Computed values

compound  symmetry  method  result
Pd4GaBi  Pmna  r²SCAN  density of states at the Fermi energy including spin-orbit interaction 0.39 per eV per atom
rubidium holmium yttrium sulfide (Rb$_{3}$Ho$_{2}$YS$_{6}$)  C2/m  r²SCAN+rVV10 shifted to the HSE06 gap  refractive index n for 589 nm light polarised normal to (001) 2.17; b-axis refractive index at 589 nm 2.27; index of refraction along a at a wavelength of 589 nm 2.27
GdCo3O6  C2/m  r²SCAN+U  on-site magnetic moment m_Gd 6.86 μB
PtNb8Se20  C2/m  r²SCAN+rVV10  Pt 5d partial density of states at the Fermi level per eV per Pt atom 0.25; Nb 4d partial density of states at the Fermi level per eV per Nb atom 0.52; Se 4p partial density of states at the Fermi level per eV per Se atom 0.11
rubidium iron oxide (Rb$_{2}$FeO$_{4}$)  Pnma  r²SCAN+U  Curie–Weiss temperature -1.2 K
Dy2VO5  P21/c  r²SCAN+U  nearest-neighbour bond length d(V–O) 1.76 Å; nearest-neighbour bond length d(Dy–O) 2.23 Å
Y-Au-In compound Y$_{2}$AuIn  Fm$\bar{3}$m  r²SCAN  plasma frequency 3.92 eV; v$_{F}$,rms 5.58 ×10⁵ m/s; ρ$_{0λ}$ product 18.9 ×10⁻¹⁶ Ω m²
Zn-Al compound Zn$_{7}$Al$_{2}$  P$\bar{3}$1m  r²SCAN  average QTAIM atomic volume of Zn 15.2 Å³; average QTAIM atomic volume of Al 13.2 Å³